Computed values

Task: estimate the transition-state theory on rev-vdW-DF2//r²SCAN+rVV10 (no better than guessing on published processes) result for the initial uptake of (2,4-dimethylpentadienyl)(ethylcyclopentadienyl)ruthenium after the inhibitor 3-hexyne (100 Pa; a layer with a one-molecule gap in each cell wherever it stays) on clean Ru(0001) vs. SiOCH modelled as methylated a-SiO$_2$ with 2.8 Si-CH$_3$/nm² and 1.4 OH/nm² (precursor partial pressure 10 Pa) (remark: this method missed its lab check on sticking probabilities; first steps on ideal surfaces, not a film's selectivity; one patch of a glass that a learned potential made; the limits are for a further step that takes 1 s or no time; the slab may have a lower form; this approach missed its lab check on selectivity; uptake on Ru(0001) is rough; uptake on SiOCH may be too low).
Answer: log10 uptake-rate ratio, Ru(0001) over SiOCH, at 150 °C (lower bound) -2.7 and upper bound for the uptake rate on Ru(0001) relative to that on SiOCH, as log10, at 150 °C -1.3